Computed values

Sc4SbTe4(101) slab (C2/m) by r2SCAN+rVV10 => work function φ 4.06 eV
ZnAlSbTe (R3m) by r2SCAN => maximum directional lattice thermal conductivity at 300 K from the Boltzmann transport equation with r2SCAN 16.11 W/m-K, r2SCAN gain in phonon thermal conductivity at 300 K with all elements monoisotopic 4.0 %
Rb2Zn5As4 (Cmcm) by Boltzmann equation in r2SCAN => fraction of the phonon thermal conductivity carried by interband tunneling at 300 K (r2SCAN BTE) 18.98 %, r2SCAN Boltzmann-transport lattice thermal conductivity anisotropy (highest/lowest direction) at 300 K 1.50, lattice contribution to the thermal conductivity along the least conducting axis at 300 K, calculated by solving the BTE with the r²SCAN functional 1.10 W/m-K, r2SCAN BTE mode-averaged phonon linewidth normalized by frequency at 300 K 4.83 %, κl,avg at T = 300 K (r²SCAN) 1.4 W/m-K
AgCuAl2S4(102) slab (I-42m) by r2SCAN => ionization potential 5.70 eV